Compound & Case & Functional & Remark & Result \\
\hline
amorphous InGaZnO4 & O atom (neighbours Zn at 1.94 Å (which has 4 O), Zn at 1.95 Å (4 O), Zn at 2.06 Å (5 O), In at 2.51 Å (6 O); 3.32 Å from the defect) at an O vacancy (charge 0; the missing O was bonded to 2 In and 2 Zn; nearest metals In at 1.7 Å, Zn at 1.8 Å, In at 2.4 Å, Ga at 3.0 Å and Zn at 3.5 Å), 1 eV broadening, energy scale calibrated to ZnO's measured peak & LAK with a full core hole on r²SCAN geometries & such values missed their lab check; a learned potential made the glass; includes a lasting rearrangement of the glass & onset of the O K-edge absorption (where the cross-section reaches 0.25 Mb) 531.38 eV; centroid of the O K-edge absorption (over 528 to 548 eV) 538.10 eV; peak energy of the O K-edge absorption (1st of 2 peaks) 532.8 eV; peak energy of the O K-edge absorption (2nd of 2 peaks) 536.5 eV \\
(101) surface of α-cristobalite SiO$_{2}$ bearing 2.4 trimethylsiloxy and 2.4 OH groups per square nanometer & C atom (in C2HF3O2; bonded to 3 F and C) of reacted CF3COOH (turned into C3H4F3O2 (with CH3 from the slab, on Si)), coverage 0.61 per nm² & r²SCAN ΔSCF on r²SCAN+rVV10 geometries & its lab check passed, but had no case like this; one of several forms of this termination; other products may be lower & core-level C 1s binding energy (from the vacuum level of the adsorbate-free surface, calibrated to one measured line) 297.10 eV \\